DFT results

Formula, Symmetry, System, Theory, Remark, Result
MgO, Fm-3m, "As on O's site, charge -1, no free-carrier scattering", HSE06 (partly with r²SCAN force constants) + T-matrix and Boltzmann transport, the same calculation in r2SCAN missed its lab check on dopants that give free carriers; the defect's scattering is probably a little low, 300 K lattice thermal conductivity at a defect density of 1E17 cm-3 54.8 W m⁻¹ K⁻¹; phononic thermal conductivity at 300 K with 1 × 10¹⁸ defects per cubic centimeter 54.4 W m⁻¹ K⁻¹; phononic thermal conductivity at 300 K with 1 × 10¹⁹ defects per cubic centimetre 50.9 W m⁻¹ K⁻¹; lattice contribution to the thermal conductivity at 300 K with 1 × 10²⁰ defects per cm³ 36.1 W m⁻¹ K⁻¹; lattice thermal conductivity (LTC) with 1 × 10^21 defects/cm^3 at T = 300 K 16.5 W m⁻¹ K⁻¹
C, Fd-3m, "Sb on C's site, charge +1, no free-carrier scattering, 1e20 defects/cm³", HSE06 (partly with r²SCAN force constants) + T-matrix and Boltzmann transport, "the same calculation in r2SCAN missed its lab check on dopants that give free carriers; from a small supercell, whose images affect the defect strongly", "k_L (T = 300 K, boundary scattering length 20 nm) 63.3 W m⁻¹ K⁻¹; k_L (T = 300 K, boundary scattering length 100 nm) 169 W m⁻¹ K⁻¹; k_L (T = 300 K, boundary scattering length 1000 nm) 304 W m⁻¹ K⁻¹"